Calculated properties

* tantalum in Im-3m, #229, B_i diffusion, at the highest-energy saddle point for 3D diffusion, B coordinated by 4 Ta: r²SCAN (remark: rough, from a coarse k-mesh) relaxation volume 10.5 Å3
* wurtzite gallium nitride, defect pair of Li at the Ga position and Si at the Ga position, charge-state-specific ground-state geometry: HSE (remark: not checked against measurements) ΔV_rel (q = +1, E_F = E_V) -1.9 Å3, charge-state +1 relaxation volume, Fermi level pinned to the conduction band edge 4.2 Å3, strain derivative of the defect formation energy, dE_f/dε, for biaxial tension in the (001) plane, q = +1, E_F at the VBM -14 meV/%, minimum ∂E_form/∂ε over orientations, uniaxial tension along [100] with lateral relaxation, charge state +1, Fermi level at E_v -39 meV/%, strain coefficient of the formation energy (tension positive) for uniaxial loading along [100] with free lateral relaxation, most positive over orientations, charge +1, Fermi level at E_V 19 meV/%
* zinc-blende silicon carbide, defect pair of Sb at the Si position and a Si vacancy defect, at the energy minimum of the migration path: GGA-PBEsol (remark: not checked against measurements) ΔV_rel (q = +1, E_F = E_V) -2.1 Å3, charge-state +1 relaxation volume, Fermi level pinned to the conduction band edge -2.7 Å3
* α-quartz silica, defect pair of F at the O position and Hf at the Si position, charge-state-specific ground-state geometry: DD-r²SCAN (remark: not checked against measurements) ΔV_rel (q = +1, E_F = E_V) 7.9 Å3, charge-state +1 relaxation volume, Fermi level pinned to the conduction band edge 28.5 Å3, strain derivative of the defect formation energy, dE_f/dε, for biaxial tension in the (001) plane, q = +1, E_F at the VBM -38 meV/%, minimum ∂E_form/∂ε over orientations, uniaxial tension along [100] with lateral relaxation, charge state +1, Fermi level at E_v -62 meV/%, strain coefficient of the formation energy (tension positive) for uniaxial loading along [100] with free lateral relaxation, most positive over orientations, charge +1, Fermi level at E_V 31 meV/%
* β-Ga2O3 in C2/m, Be on Ga's site next to Zn on Ga's site, in its lowest form at each charge: HSE (remark: the pair may not be bound; not checked against measurements) ΔV_rel (q = -2, E_F = E_V) -2.2 Å3, charge-state -2 relaxation volume, Fermi level pinned to the conduction band edge -17.0 Å3, strain derivative of the defect formation energy, dE_f/dε, for biaxial tension in the (001) plane, q = -2, E_F at the VBM 29 meV/%, slope of defect formation energy vs. tensile strain, uniaxial stress along [100], charge -2, Fermi level at the valence band edge -9 meV/%
* baddeleyite-type hafnia, defect pair of Lu at the Hf position and Sc at the Hf position, charge-state-specific ground-state geometry: HSE (remark: the pair may not be bound; not checked against measurements) ΔV_rel (q = -2, E_F = E_V) 6.4 Å3, charge-state -2 relaxation volume, Fermi level pinned to the conduction band edge 6.3 Å3, strain derivative of the defect formation energy, dE_f/dε, for biaxial tension in the (001) plane, q = -2, E_F at the VBM -172 meV/%, slope of defect formation energy vs. tensile strain, uniaxial stress along [100], charge -2, Fermi level at the valence band edge -114 meV/%
* monoclinic zirconium dioxide in P21/c, #14, defect pair of Ca at the Zr position and an interstitial H atom, charge-state-specific ground-state geometry: r²SCAN (remark: the pair may not be bound; not checked against measurements) ΔV_rel (q = -3, E_F = E_V) 14.3 Å3, charge-state -3 relaxation volume, Fermi level pinned to the conduction band edge 14.0 Å3, strain derivative of the defect formation energy, dE_f/dε, for biaxial tension in the (001) plane, q = -3, E_F at the VBM -239 meV/%, slope of defect formation energy vs. tensile strain, uniaxial stress along [100], charge -3, Fermi level at the valence band edge -181 meV/%
* C-type yttria, defect pair of Ge at the Y position and an O vacancy defect, charge-state-specific ground-state geometry: DD-r²SCAN (remark: not checked against measurements) ΔV_rel (q = -1, E_F = E_V) 2.1 Å3, charge-state -1 relaxation volume, Fermi level pinned to the conduction band edge -2.6 Å3, min. slope of formation energy vs. (001) biaxial tensile strain across orientational variants of the defect, q = -1, E_F = VBM -34 meV/%, (dE_f/dε_∥)_max over orientations, (001) biaxial strain, tension positive, q = -1, E_F = E_VBM -10 meV/%, minimum ∂E_form/∂ε over orientations, uniaxial tension along [110] with lateral relaxation, charge state -1, Fermi level at E_v -60 meV/%, strain coefficient of the formation energy (tension positive) for uniaxial loading along [110] with free lateral relaxation, most positive over orientations, charge -1, Fermi level at E_V 51 meV/%
* rhombohedral perovskite LAO, defect pair of Mg at the Al position and an O vacancy defect, charge-state-specific ground-state geometry: HSE (remark: rough, as the host's stress is far from linear; not checked against measurements) ΔV_rel (q = +1, E_F = E_V) 4.9 Å3, charge-state +1 relaxation volume, Fermi level pinned to the conduction band edge 3.4 Å3, strain derivative of the defect formation energy, dE_f/dε, for biaxial tension in the (001) plane, q = +1, E_F at the VBM -88 meV/%, minimum ∂E_form/∂ε over orientations, uniaxial tension along [100] with lateral relaxation, charge state +1, Fermi level at E_v -26 meV/%, strain coefficient of the formation energy (tension positive) for uniaxial loading along [100] with free lateral relaxation, most positive over orientations, charge +1, Fermi level at E_V -10 meV/%
* zircon (ZrSiO4), interstitial Cu atom, at the energy minimum of the migration path: GGA-PBEsol (remark: not checked against measurements) ΔV_rel (q = +2, E_F = E_V) 7.8 Å3, charge-state +2 relaxation volume, Fermi level pinned to the conduction band edge 16.1 Å3
* gallium antimonide-I, defect pair of a Ga antisite on the Sb site and a Ga antisite on the Sb site, charge-state-specific ground-state geometry: DD-r²SCAN (remark: not checked against measurements) ΔV_rel (q = -2, E_F = E_V) -18.0 Å3, charge-state -2 relaxation volume, Fermi level pinned to the conduction band edge -64.5 Å3, min. slope of formation energy vs. (001) biaxial tensile strain across orientational variants of the defect, q = -2, E_F = VBM 33 meV/%, (dE_f/dε_∥)_max over orientations, (001) biaxial strain, tension positive, q = -2, E_F = E_VBM 147 meV/%, minimum ∂E_form/∂ε over orientations, uniaxial tension along [110] with lateral relaxation, charge state -2, Fermi level at E_v 11 meV/%, strain coefficient of the formation energy (tension positive) for uniaxial loading along [110] with free lateral relaxation, most positive over orientations, charge -2, Fermi level at E_V 144 meV/%
* diamond-cubic germanium in Fd-3m, #227, defect pair of a substitutional Bi atom and a substitutional S atom, charge-state-specific ground-state geometry: HSE ΔV_rel (q = +1, E_F = E_V) 14.8 Å3, charge-state +1 relaxation volume, Fermi level pinned to the conduction band edge 22.9 Å3, strain derivative of the defect formation energy, dE_f/dε, for biaxial tension in the (001) plane, q = +1, E_F at the VBM -87 meV/%, minimum ∂E_form/∂ε over orientations, uniaxial tension along [110] with lateral relaxation, charge state +1, Fermi level at E_v -79 meV/%, strain coefficient of the formation energy (tension positive) for uniaxial loading along [110] with free lateral relaxation, most positive over orientations, charge +1, Fermi level at E_V -6 meV/%
* CuAu-I ordered InGaAs2 in P-4m2, In on As's site, an ordered alloy, in its lowest form at each charge: DD-r²SCAN (remark: the spin is unsure; not checked against measurements) ΔV_rel (q = +1, E_F = E_V) 15.1 Å3, charge-state +1 relaxation volume, Fermi level pinned to the conduction band edge 31.1 Å3, strain derivative of the defect formation energy, dE_f/dε, for biaxial tension in the (001) plane, q = +1, E_F at the VBM -70 meV/%, min ∂E_form/∂ε for uniaxial stress along tetragonal [100], tension positive, minimum taken over orientations, charge state q = +1, ε_F = VBM -115 meV/%, formation energy change per unit tensile strain under uniaxial stress along [100] (tetragonal axes), highest value over orientations, q = +1, E_F at the valence band maximum 46 meV/%
* titanium trialuminide in I4/mmm, #139, defect pair of an interstitial N atom and an Al vacancy defect, V_Al on the 2b site, D0₂₂ type: r²SCAN defect relaxation volume (256-site supercell) 1.1 Å3, shortest defect–Al distance 1.96 Å, distance from the N defect atom to the center of the vacant site 1.96 Å, Bader charge on the N point-defect atom -2.28 e
* magnesium oxide in Fm-3m, #225, defect pair of Ga at the Mg position and a Mg vacancy defect, charge-state-specific ground-state geometry: HSE (remark: not checked against measurements) Ω_rel at q = 0 -0.1 Å3
* c-boron nitride, interstitial Co atom, at the energy minimum of the migration path: GGA-PBEsol (remark: a rival form or path lies close; not checked against measurements) ΔV_rel (q = +1, E_F = E_V) 14.8 Å3, charge-state +1 relaxation volume, Fermi level pinned to the conduction band edge 15.3 Å3